With WC, we obtain for the neutral W vacancy (V(W)) (next to 2 Ge and 8 Si) in GeMoSi7W3 [Imm2, No. 44] (36-atom cell, from the pure elements) (remark: doubtful: it includes the strain energy of another functional's geometry) a formation energy of 2.8 eV.
Calculations on the neutral Al vacancy (V(Al)) in AlSnTi2 [P4/mmm, No. 123] (32-atom cell, from the pure elements) with r2SCAN+rVV10 yield a formation energy of 1.9 eV.
With mBEEF, we obtain for a neutral Sb vacancy (site 2 of 2) in CsNaMg2Sb2 [P4mm] (24-atom cell, from the pure elements) (remark: doubtful: it includes the strain energy of another functional's geometry) a formation energy of 3.1 eV.
With r2SCAN, we obtain for neutral vanadium on the Zn site in Hf2VZn [P4/mmm, No. 123] (32-atom cell, from the pure elements) (remark: doubtful: the cells may be in different spin or electronic states, so their differences needn't come from the stated change) a formation energy of -2.0 eV.
Calculations on neutral S on the Se site (S(Se)) in SSc5Se4 [I4/m, No. 87] (30-atom cell, from the pure elements) with r2SCAN+rVV10 yield a formation energy of -0.6 eV.
With r2SCAN, we obtain for neutral Ga on the P site (Ga(P)) (site 2 of 2) in As6Ga7InP2 [P1, No. 1] (32-atom cell, from the pure elements) (remark: doubtful) a formation energy of 2.2 eV.
Calculations on neutral N at an interstitial site (N(i)) in CuPd3Pt2 [P4/mmm, No. 123] (54-atom cell, from the pure elements) with PET-OMAD-S (machine-learned potential) yield a formation energy of 1.8 eV.
Calculations on neutral Ge on the Sn site (Ge(Sn)) (site 4 of 7) in Ge9Sn7 [P1, No. 1] (32-atom cell, Sn-rich) with PBEsol yield a formation energy of -0.2 eV.
With MACE-MPA-0 (machine-learned potential), we obtain for the neutral O vacancy (V(O)) in BaO3Sn [R-3, No. 148] (40-atom cell, from the pure elements) a formation energy of 3.9 eV.
Calculations on the neutral Al vacancy (V(Al)) (site 1 of 6) in Al3As4Ga [P3m1, No. 156] (64-atom cell, from the pure elements) with r2SCAN yield a formation energy of 4.3 eV.
Calculations on the neutral S vacancy (V(S)) (next to 1 Al, 2 Cd and 1 Cu) in AlCdCuS3 [Cm, No. 8] (36-atom cell, from the pure elements) with PBEsol yield a formation energy of 2.6 eV.
Calculations on neutral Sc on the In site (Sc(In)) (site 2 of 2) in Al4In3N8Sc [C2, No. 5] (32-atom cell, from the pure elements) with r2SCAN+D3(BJ)-ATM (remark: doubtful: it includes the strain energy of another functional's geometry) yield a formation energy of -3.4 eV.
With HSE06, we obtain for neutral P on the As site (P(As)) (site 2 of 2) in As2Ga6NP3 [Pm, No. 6] (24-atom cell, from the pure elements) (remark: doubtful: it includes the strain energy of another functional's geometry) a formation energy of -0.2 eV.
Calculations on neutral As on the Ga site (As(Ga)) (site 1 of 4) in As8Ga9N [P31m, No. 157] (36-atom cell, from the pure elements) with PET-OMat-S (machine-learned potential) yield a formation energy of 1.5 eV.
Calculations on the neutral Ni vacancy (V(Ni)) (site 5 of 7) in CoGe4Ni7 [Pm, No. 6] (24-atom cell, from the pure elements) with LDA (remark: doubtful: it includes the strain energy of another functional's geometry) yield a formation energy of 0.9 eV.
With HSE06, we obtain for neutral Pt on the Ge site (Pt(Ge)) in GeNbPt [P-6m2, No. 187] (36-atom cell, from the pure elements) (remark: doubtful: it includes the strain energy of another functional's geometry) a formation energy of -1.2 eV.
Calculations on a neutral Ca vacancy in CaAl2Si2 [P63/mmc] (30-atom cell, from the pure elements) with LDA (remark: doubtful: it includes the strain energy of another functional's geometry) yield a formation energy of 3.3 eV.
With HSE06, we obtain for a neutral In-on-Al antisite in In2Al2NP3 [Pmm2] (32-atom cell, from the pure elements) (remark: doubtful: it includes the strain energy of another functional's geometry) a formation energy of 1.3 eV.
With MACE-MPA-0 (machine-learned potential), we obtain for neutral Cd on the Te site (Cd(Te)) in Cd3S2Te [P6_3mc, No. 186] (48-atom cell, from the pure elements) a formation energy of 1.9 eV.
With r2SCAN, we obtain for neutral interstitial Se (Se(i)) in CdHgSe8Zn6 [P-42m, No. 111] (32-atom cell, from the pure elements) a formation energy of 2.0 eV.
Calculations on the neutral Se vacancy (V(Se)) (site 3 of 3) in Se3TeZr2 [C2/m, No. 12] (36-atom cell, from the pure elements) with r2SCAN+rVV10 yield a formation energy of 3.3 eV.
With r2SCAN, we obtain for neutral Se on the Te site (Se(Te)) (site 2 of 4) in Cd6Se3Te4Zn [P1, No. 1] (28-atom cell, from the pure elements) a formation energy of -0.4 eV.
With PBEsol, we obtain for the neutral La vacancy (V(La)) in Ag3LaPt2 [P6/mmm, No. 191] (36-atom cell, from the pure elements) a formation energy of 5.1 eV.
Calculations on a neutral Si vacancy in NiSi2 [I4/mmm] (under -0.75% of biaxial strain in the (001) plane, 24-atom cell, Ni-rich) with PBEsol yield a formation energy of 0.3 eV.
With PBEsol, we obtain for neutral Cu on the Sb site (Cu(Sb)) (5-fold site) in BaCuPdSb2 [P4/nmm, No. 129] (30-atom cell, from the pure elements) a formation energy of 2.3 eV.
Calculations on neutral S on the Pd site (S(Pd)) in PdSSn [P2_13, No. 198] (24-atom cell, from the pure elements) with MACE-MPA-0+D3(BJ) (machine-learned potential) yield a formation energy of 0.6 eV.
With PBEsol, we obtain for neutral In on the Ti site (In(Ti)) in AgIn3Ti4 [I4/mmm, No. 139] (32-atom cell, from the pure elements) a formation energy of 0.5 eV.
With HSE06, we obtain for neutral Nb on the Al site (Nb(Al)) (next to 8 Al, 2 Mo and 2 Ta) in Al9MoNbTa [Cm, No. 8] (36-atom cell, from the pure elements) (remark: doubtful: it includes the strain energy of another functional's geometry) a formation energy of 0.9 eV.
Calculations on the neutral Te vacancy (V(Te)) (site 2 of 8) in CdHgTe8Zn6 [Cm, No. 8] (32-atom cell, from the pure elements) with r2SCAN+D3(BJ)-ATM yield a formation energy of 3.3 eV.
Calculations on the neutral Cu vacancy (V(Cu)) (next to 12 Cu) in Cu7Ge [Fm-3m, No. 225] (32-atom cell, Ge-rich) with HSE06 (remark: doubtful: it includes the strain energy of another functional's geometry) yield a formation energy of 0.6 eV.
Calculations on the neutral Ag vacancy (V(Ag)) in AgAu2Ca4Pd [R-3m, No. 166] (32-atom cell, from the pure elements) with PBEsol yield a formation energy of 0.4 eV.
Calculations on the neutral Ni vacancy (V(Ni)) (next to 2 Ni, 3 Sb and 3 Sn) in Ni3Sb2Sn2 [P1, No. 1] (35-atom cell, from the pure elements) with MACE-MPA-0 (machine-learned potential) yield a formation energy of 0.7 eV.